Computed values

α-alumina, V_Al–C_Al, charge +1, spin 3/2, about C1 symmetry, nucleus: C with 3 O at 1.28 to 1.29 Å, part of the defect, 6.88 Å from the atom with the most spin by DD-PBE0 on HSE06 geometries (remark: a state with opposed spins is lower; the ground state is unsure) -> isotropic ¹³C hyperfine coupling constant 0.03 MHz, axial component b of the carbon-13 hyperfine tensor (A∥ = a + 2b) 0.30 MHz, net unpaired spin inside the atomic Voronoi polyhedron 0.000 electrons
carbon (No. 227), V_C–Be_C, charge -3, spin 1/2, about Cs symmetry, nucleus: C with 3 C at 1.49 to 1.52 Å, 2.68 Å from the atom with the most spin by HSE -> isotropic ¹³C hyperfine coupling constant -9.45 MHz, axial component b of the carbon-13 hyperfine tensor (A∥ = a + 2b) -0.45 MHz, net unpaired spin inside the atomic Voronoi polyhedron 0.001 electrons, s-orbital spin population in the atom's PAW sphere -0.001 electrons, p-projected spin magnetization within the atom's PAW sphere -0.002 electrons
boron nitride (No. 216), H_i–C_B, charge +1, spin 1/2, about C3v symmetry, nucleus: C with 1 H at 1.27 Å and 3 N at 1.44 Å, part of the defect and with the most spin by DD-PBE0 on HSE06 geometries -> isotropic ¹³C hyperfine coupling constant 142 MHz, axial component b of the carbon-13 hyperfine tensor (A∥ = a + 2b) 72.3 MHz, net unpaired spin inside the atomic Voronoi polyhedron 0.457 electrons
monoclinic zirconia, Mg_Zr–C_O, charge -1, spin 1/2, on the O site with 3 Zr at a mean 2.09 Å, about C1 symmetry, nucleus: C with 1 O at 1.40 Å, 3 Zr at 2.27 to 2.61 Å and 1 Mg at 2.50 Å, part of the defect and with the most spin by HSE (remark: this charge is never the stable one) -> isotropic ¹³C hyperfine coupling constant 38.8 MHz, axial component b of the carbon-13 hyperfine tensor (A∥ = a + 2b) 53.9 MHz, net unpaired spin inside the atomic Voronoi polyhedron 0.599 electrons, s-orbital spin population in the atom's PAW sphere 0.016 electrons, p-projected spin magnetization within the atom's PAW sphere 0.289 electrons
4H-SiC (P63mc), Pt on Si's site, 4H polytype, charge -2, spin 1, on the hexagonal site of Si, about C3v symmetry, nucleus: C with 4 Si at 1.87 to 1.91 Å, 4.8 Å from the atom with the most spin, mean of 3 alike by r2SCAN on HSE06 geometries (remark: the ground state is unsure; in a test radical the isotropic part was over 25% off the all-electron value) -> isotropic ¹³C hyperfine coupling constant 2.66 MHz, axial component b of the carbon-13 hyperfine tensor (A∥ = a + 2b) 0.51 MHz
alpha-quartz silica (No. 154), Na_i–C_O, charge 0, spin 1/2, about C1 symmetry, nucleus: C with 3 Si at 1.82 to 1.85 Å, part of the defect and with the most spin by DD-PBE0 on HSE06 geometries -> isotropic ¹³C hyperfine coupling constant 70.3 MHz, axial component b of the carbon-13 hyperfine tensor (A∥ = a + 2b) 69.1 MHz, net unpaired spin inside the atomic Voronoi polyhedron 0.837 electrons
beta-gallium oxide, S_O–C_O, charge +1, spin 1/2, on the O site with 3 Ga at a mean 1.91 Å and the O site with 3 Ga at a mean 1.91 Å, about C1 symmetry, nucleus: C with 1 S at 1.75 Å and 2 Ga at 1.94 to 2.02 Å, part of the defect and with the most spin by r2SCAN on HSE06 geometries (remark: this charge is never the stable one; in a test radical the isotropic part was over 25% off the all-electron value) -> isotropic ¹³C hyperfine coupling constant 142 MHz, axial component b of the carbon-13 hyperfine tensor (A∥ = a + 2b) 62.1 MHz
germanium, C_i defect, at the measured lattice, charge +1, spin 1/2, about C2v symmetry, nucleus: C with 3 Ge at 1.86 to 1.95 Å, part of the defect and with the most spin by HSE -> isotropic ¹³C hyperfine coupling constant 91.0 MHz, axial component b of the carbon-13 hyperfine tensor (A∥ = a + 2b) 58.4 MHz, net unpaired spin inside the atomic Voronoi polyhedron 0.671 electrons, s-orbital spin population in the atom's PAW sphere 0.024 electrons, p-projected spin magnetization within the atom's PAW sphere 0.334 electrons